With DFT (r2SCAN), we obtain for SrSi6N8 [Imm2] an effective e_33 along the optimum direction of 1.24 C/m2, a piezoelectric coefficient d_33 maximized over crystal orientation of 4.0 pC/N, a highest shear-mode piezoelectric charge coefficient of 6.4 pC/N, a magnitude of the hydrostatic piezoelectric coefficient d_h of 4.4 pC/N, a maximum longitudinal piezoelectric voltage coefficient of 33.3 mV m/N and a largest squared thickness coupling factor of 3.7 %.
With r2SCAN+U and HSE06, we obtain for V₆Fe₄Cu₃O₂₄ [P1] an effective e_33 along the optimum direction of 0.30 C/m2, a piezoelectric coefficient d_33 maximized over crystal orientation of 3.3 pC/N, a highest shear-mode piezoelectric charge coefficient of 5.5 pC/N, a magnitude of the hydrostatic piezoelectric coefficient d_h of 0.5 pC/N, a maximum longitudinal piezoelectric voltage coefficient of 21.4 mV m/N and a largest squared thickness coupling factor of 0.4 %.